First-principles data

MnMoBr5 [C2221, #20] was studied in r²SCAN+U+rVV10, where its mean atomic volume equals 29.4 Å3/atom.
Ta3BN [Pnma] was studied in r²SCAN+rVV10, where its mean atomic volume equals 12.4 Å3/atom.
ZrCrP [P-62m, #189] was studied in r²SCAN, where its mean atomic volume equals 15.3 Å3/atom.
Within r²SCAN, Cu2MgO4 [I41/amd, #141] is found to have a mean atomic volume of 11.2 Å3/atom.